Computed values

| Compound | Space group | Theory | Remark | Result |
|---|---|---|---|---|
| Ca$_{2}$TiVO$_{6}$ | C2/m | HSE06 | - | computed minimum direct band gap 2.18 eV |
| Ge2TeSe | R-3m | HSE06 | - | computed minimum direct band gap 0.53 eV; bandgap calculated with spin–orbit coupling (SOC) 0.43 eV; computed direct band gap with SOC 0.43 eV |
| Cs$_{2}$LiRuBr$_{6}$ | P$\bar{3}$m1 | HSE06 | - | computed minimum direct band gap 1.99 eV |
| Sr$_{2}$InRhO$_{6}$ | P2$_{1}$/c | HSE06 | - | computed minimum direct band gap 1.51 eV |
| Ag$_{2}$CdF$_{4}$ | Cmmm | HSE06 | - | computed minimum direct band gap 2.36 eV; bandgap calculated with spin–orbit coupling (SOC) 2.32 eV |
| Ra2YbTaO6 | Fm-3m | HSE06 | - | computed minimum direct band gap 4.76 eV |
| Fe3Te3O9(TeO3) | P21/c | HSE06 | - | computed minimum direct band gap 1.96 eV; bandgap calculated with spin–orbit coupling (SOC) 1.94 eV |
| CsZnF3 | P63/mmc | HSE06 | - | computed minimum direct band gap 7.28 eV; bandgap calculated with spin–orbit coupling (SOC) 7.25 eV |
| Ba5IrBr5 | C2/m | HSE06 | - | computed minimum direct band gap 0.61 eV |
| AsOCl | P2$_{1}$/c | HSE06 | - | computed minimum direct band gap 3.65 eV; bandgap calculated with spin–orbit coupling (SOC) 3.49 eV |
| Sm$_{3}$GaO$_{6}$ | Cmc2$_{1}$ | r2SCAN | 4f levels left out | computed minimum direct band gap 4.47 eV |
| Rb$_{2}$OsF$_{6}$ | I4/mmm | HSE06 | - | computed minimum direct band gap 2.34 eV |
| Sr$_{2}$TiSnO$_{6}$ | C2/m | GW (G₀W₀@r²SCAN) | - | computed minimum direct band gap 5.25 eV; quasiparticle renormalization factor Z at the VBM 0.75; Z(CBM) 0.77; bandgap calculated with spin–orbit coupling (SOC) 5.25 eV; computed direct band gap with SOC 5.25 eV |
| RbTl$_{2}$BSe$_{3}$ | P2$_{1}$/m | r²SCAN+rVV10 | - | computed minimum direct band gap 1.42 eV; bandgap calculated with spin–orbit coupling (SOC) 1.20 eV |
| RbSr2NpO6 | P21/c | r2SCAN | - | computed minimum direct band gap 1.47 eV; bandgap calculated with spin–orbit coupling (SOC) 1.10 eV |
| AlBr$_{3}$ | P2$_{1}$/c | HSE06 | - | computed minimum direct band gap 5.21 eV; bandgap calculated with spin–orbit coupling (SOC) 5.15 eV |
| CsRbSiSeS$_{2}$ | C2/m | HSE06 | - | computed minimum direct band gap 3.70 eV; bandgap calculated with spin–orbit coupling (SOC) 3.59 eV |
| BaCo3(CO3)4 | R3 | HSE06 | - | computed minimum direct band gap 4.64 eV |
| Tl2YPuO6 | Fm-3m | HSE06 | - | computed minimum direct band gap 1.72 eV |
| KTc$_{2}$O$_{2}$F$_{9}$ | P2/c | HSE06 | - | computed minimum direct band gap 3.12 eV |
| C$_{18}$H$_{11}$N$_{3}$O$_{2}$ | P1 | HSE06 | - | computed minimum direct band gap 1.93 eV; bandgap calculated with spin–orbit coupling (SOC) 1.93 eV |
| Cs2Ga3 | I4/mmm | HSE06 | - | computed minimum direct band gap 0.52 eV; bandgap calculated with spin–orbit coupling (SOC) 0.17 eV; computed direct band gap with SOC 0.55 eV |
| Rb$_{2}$NbBr$_{6}$ | I4/mmm | r²SCAN+rVV10 | - | computed minimum direct band gap 0.36 eV |
| Mg$_{3}$In$_{2}$Se$_{6}$ | R3 | HSE06 | - | computed minimum direct band gap 2.00 eV; bandgap calculated with spin–orbit coupling (SOC) 1.97 eV |
| Cs2KPuCl6 | P21/c | r²SCAN+rVV10 | - | computed minimum direct band gap 1.16 eV; bandgap calculated with spin–orbit coupling (SOC) 0.98 eV |
| Li$_{2}$TlAlO$_{4}$ | I$\bar{4}$2m | HSE06 | - | computed minimum direct band gap 3.06 eV; bandgap calculated with spin–orbit coupling (SOC) 2.94 eV; computed direct band gap with SOC 3.08 eV |
| CuPdRhS$_{4}$ | Imma | HSE06 | - | computed minimum direct band gap 0.72 eV; bandgap calculated with spin–orbit coupling (SOC) 0.50 eV; computed direct band gap with SOC 0.72 eV |
| C10H16N4O8P2 | P-1 | HSE06 | - | computed minimum direct band gap 2.94 eV; bandgap calculated with spin–orbit coupling (SOC) 2.89 eV |
| CuN4O10 | P21/m | HSE06 | - | computed minimum direct band gap 3.42 eV |
| C$_{6}$H$_{2}$N$_{14}$O$_{4}$ | P2$_{1}$/c | r²SCAN+rVV10 | - | computed minimum direct band gap 2.63 eV |
| C9H6DyN3O7 | P-1, no. 2 | HSE06 | 4f levels left out | computed minimum direct band gap 3.26 eV |
| cubic CsPbCl$_{3}$ | - | HSE06 | - | computed minimum direct band gap 2.65 eV; bandgap calculated with spin–orbit coupling (SOC) 1.36 eV; computed direct band gap with SOC 1.36 eV |